DFT results

Q: What does RPA@r²SCAN give for C₂CrMoNbV [P4mm]?
A: The ΔH_mix relative to NbMoCr₂C₂ (P4mm) and NbMoV₂C₂ (P4mm) is -22.55 meV atom⁻¹.